{"formula": "quartz (O2Si)", "sg": "P3_221", "case": "vanadium incorporated on the Si sublattice, charge 0, spin 1/2, about C2 symmetry, nucleus: V with 4 O at 1.76 to 1.77 Å, part of the defect and with the most spin", "xc": "r²SCAN on HSE06 geometries", "remark": "transition-metal guests' couplings missed their lab check; the orbital term is left out, and may be large", "b(⁵¹V) (A∥ = a + 2b) [MHz]": -93.1}